Computed values

monoclinic HfO2 [P21/c, #14], Ca–H complex (Ca_Hf–H_i), charge 0, spin 1/2, about C1 symmetry, nucleus: Hf with 7 O at 2.04 to 2.24 Å, 3.45 Å from the atom with the most spin, mean of 2 alike
functional: PBEsol on HSE06 geometries
remark: this charge is never the stable one; the isotropic part lacks core polarization
isotropic hyperfine coupling constant of ¹⁷⁷Hf: -8.10 MHz
¹⁷⁷Hf anisotropic hyperfine parameter b (A∥ = a + 2b): 0.36 MHz

HfZrO4 [Pc], Sc on Hf's site next to interstitial H, polar orthorhombic phase, Hf and Zr in alternate (001) planes, charge +1, spin 1/2, about C1 symmetry, nucleus: Hf with 7 O at 2.02 to 2.26 Å, 2.26 Å from the atom with the most spin
functional: r2SCAN on HSE06 geometries
remark: the isotropic part lacks core polarization
isotropic hyperfine coupling constant of ¹⁷⁷Hf: -14.6 MHz
¹⁷⁷Hf anisotropic hyperfine parameter b (A∥ = a + 2b): -0.49 MHz